| compound | symmetry | method | result |
|---|---|---|---|
| CaIn₅ | Immm | DFT (r2SCAN) | 44 component of the elastic stiffness tensor in Voigt notation 17.5 GPa; 55 component of the elastic stiffness tensor in Voigt notation 12.9 GPa; 66 component of the elastic stiffness tensor in Voigt notation 11.4 GPa |
| Sc4Zn2GaAl | R-3m | DFT (r2SCAN) | 11 component of the elastic stiffness tensor in Voigt notation 176 GPa; 12 component of the elastic stiffness tensor in Voigt notation 48.0 GPa; 13 component of the elastic stiffness tensor in Voigt notation 26.4 GPa; 33 component of the elastic stiffness tensor in Voigt notation 198 GPa; 44 component of the elastic stiffness tensor in Voigt notation 45.1 GPa; 14 component of the elastic stiffness tensor in Voigt notation -28.0 GPa |